DFT results

At the LDA level, a Cl$_{F}$ center in ScF$_{3}$ (space group #221) (1 in 24) (remark: doubtful: it includes the strain energy of another functional's geometry) shows a substitution energy E$_{sub}$ of 2.91 eV.
At the LDA level, S substituting for P (site 4 of 8) in Ga5Al3P8 (space group Cm) (1 in 16) (remark: doubtful: it includes the strain energy of another functional's geometry) shows a substitution energy E$_{sub}$ of 0.16 eV.
At the BEEF-vdW level, a Cr$_{Al}$ center in delafossite AlCuO$_{2}$ (space group #166) (1 in 16) (remark: doubtful: it includes the strain energy of another functional's geometry) shows a substitution energy E$_{sub}$ of 2.58 eV.
According to PBEsol, Y substituting for Zr in Zr2Pd9Cu (space group P4/mmm) (1 in 4) has a substitution energy E$_{sub}$ of 0.24 eV.
At the r²SCAN level, a P$_{C}$ center (4-fold site) in SnSi$_{7}$C$_{2}$Ge$_{6}$ (space group #8) (1 in 6) shows a substitution energy E$_{sub}$ of -0.99 eV.
According to PBEsol, C substituting for As (next to 2 B) in In2GaBAs4 (space group Pmm2) (1 in 16) has a substitution energy E$_{sub}$ of 1.51 eV.
According to vdW-DF2, a Ge$_{Ta}$ center in TaGdO$_{4}$ (space group #13) (1 in 4) (remark: doubtful: it includes the strain energy of another functional's geometry) has a substitution energy E$_{sub}$ of 7.31 eV.
At the r2SCAN+rVV10 level, Pt substituting for Co in ScNbCo4 (space group F-43m) (1 in 16) shows a substitution energy E$_{sub}$ of -0.99 eV.